Calculated properties

With DD-PBE0 on HSE06 geometries, we obtain for the zirconium-lutetium pair (Zr_Hf–Lu_Hf) in monoclinic HfO2 (charge 0, spin 1/2, about C1 symmetry, nucleus: Hf with 7 O at 2.04 to 2.21 Å, 2.21 Å from the atom with the most spin) (remark: the isotropic part lacks core polarization) an isotropic ¹⁷⁷Hf hyperfine coupling a of -14.2 MHz and an axial ¹⁷⁷Hf hyperfine coupling b (A∥ = a + 2b) of -0.66 MHz. With r²SCAN on HSE06 geometries, we obtain for the aluminum-aluminum pair (Al_Si–Al_Si) in zircon-type HfSiO4 (charge -1, spin 1/2, about Cs symmetry, nucleus: Hf with 8 O at 2.07 to 2.32 Å, 2.19 Å from the atom with the most spin) (remark: this charge is never the stable one; the isotropic part lacks core polarization) an isotropic ¹⁷⁷Hf hyperfine coupling a of -14.2 MHz and an axial ¹⁷⁷Hf hyperfine coupling b (A∥ = a + 2b) of -0.60 MHz. With HSE06, we obtain for the vacancy-hafnium pair (V_O–Hf_Y) in cubic Y2O3 (charge 0, spin 1/2, on the Y site with 6 O at a mean 2.28 Å, about C1 symmetry, nucleus: Hf with 5 O at 2.06 to 2.23 Å, part of the defect, 4.1 Å from the atom with the most spin) (remark: hardly checked against measurements for such a metal; the isotropic part lacks core polarization) an isotropic ¹⁷⁷Hf hyperfine coupling a of 52.3 MHz and an axial ¹⁷⁷Hf hyperfine coupling b (A∥ = a + 2b) of 1.88 MHz. Calculations on substitutional manganese on the hafnium site (Mn_Hf) in ordered Hf0.5Zr0.5O2 (space group #7) (polar orthorhombic phase, Hf and Zr in alternate (001) planes, charge 0, spin 3/2, about C1 symmetry, nucleus: Hf with 7 O at 2.02 to 2.37 Å, 3.43 Å from the atom with the most spin) with HSE06 (remark: hardly checked against measurements for such a metal; the isotropic part lacks core polarization) yield an isotropic ¹⁷⁷Hf hyperfine coupling a of 2.03 MHz and an axial ¹⁷⁷Hf hyperfine coupling b (A∥ = a + 2b) of 0.23 MHz. With PBEsol on HSE06 geometries, we obtain for the tantalum-hafnium pair (Ta_Zr–Hf_Zr) in monoclinic ZrO2 (charge 0, spin 1/2, about C1 symmetry, nucleus: Hf with 7 O at 2.05 to 2.26 Å, part of the defect, 3.45 Å from the atom with the most spin) (remark: hardly checked against measurements for such a metal; the isotropic part lacks core polarization) an isotropic ¹⁷⁷Hf hyperfine coupling a of 0.39 MHz and an axial ¹⁷⁷Hf hyperfine coupling b (A∥ = a + 2b) of -0.09 MHz. With r²SCAN on HSE06 geometries, we obtain for the hafnium-aluminum pair (Hf_Si–Al_Si) in β-Si3N4 (charge 0, spin 1/2, about Cs symmetry, nucleus: Hf with 5 N at 1.97 to 2.78 Å, part of the defect, 2.02 Å from the atom with the most spin) (remark: the isotropic part lacks core polarization) an isotropic ¹⁷⁷Hf hyperfine coupling a of -24.8 MHz and an axial ¹⁷⁷Hf hyperfine coupling b (A∥ = a + 2b) of 4.88 MHz.